r²SCAN run on IrPd4Zn5 [P4/mmm] finished: interband ε2 (3 eV) = 9.9, interband ε2 (5 eV) = 6.7
r²SCAN shifted to the HSE06 gap run on Ce(SH)2Br [P21/m] finished: refractive index at 589 nm (nearly perpendicular to the bc plane) = 1.98, refractive index at 589 nm (along c) = 1.99, refractive index at 589 nm (at 3° from b) = 2.01
r²SCAN+rVV10 run on C6H16Cl2GeN8 [C2/c] finished: energy above hull = 288 meV/atom, cohesive energy = 4.01 eV/atom, density = 1.81 g/cm³
r²SCAN run on tetragonal ZnCu2SiSe4 [I-4, tetragonal] finished: electrons per atom (filled shells, Cu 3d) = 9.8, band centre from the valence band top (filled shells, Cu 3d) = -1.76 eV, electrons per atom (filled shells, Zn 3d) = 10, band centre from the valence band top (filled shells, Zn 3d) = -7.38 eV, electrons per atom (filled shells, Si 3p) = 2.2, electrons per atom (filled shells, Se 4p) = 4.8